With DFT (PBEsol), we obtain for N substituting for O (site 2 of 4) in YTaO4 (space group P21) (1 in 16) (remark: doubtful: it includes the strain energy of another functional's geometry) a substitutional energy of 5.0 eV.
With DFT (PBEsol), we obtain for V substituting for Mo in WMoO6 (space group P4cc) (1 in 4) (remark: doubtful: the cells may differ in a second way, such as a distortion that only some of them made, so their differences needn't come from the stated change) a substitutional energy of 1.0 eV.
With MACE-MPA-0 (machine-learned potential), we obtain for the point defect S_N in TaZrCN (space group P4/mmm, No. 123) (1 in 8) a substitutional energy of 2.0 eV.
With MACE-MPA-0+D3(BJ) (machine-learned potential), we obtain for the point defect Ga_Zn (site 3 of 4) in ordered Mg₀.₁₂₅Zn₀.₈₇₅O (space group Amm2, No. 38) (1 in 14) a substitutional energy of -0.6 eV.
Calculations on the point defect Sn_Zr in ordered Hf₀.₇₅Zr₀.₂₅N (space group Pm-3m, No. 221) (1 in 4) with PET-MAD-S 1.6 (machine-learned potential) yield a substitutional energy of 5.6 eV.
With DFT (PBEsol), we obtain for the point defect Al_Hg in B2 CaHg (1 in 16) a substitutional energy of 0.9 eV.
With DFT (r2SCAN), we obtain for P substituting for C in Si3C2Ge (space group I-4m2) (1 in 10) (remark: doubtful: it includes the strain energy of another functional's geometry) a substitutional energy of 0.6 eV.
With rev-vdW-DF2, we obtain for the point defect B_C in Si₂CGe (space group R3m, No. 160) (1 in 7) (remark: doubtful) a substitutional energy of -1.6 eV.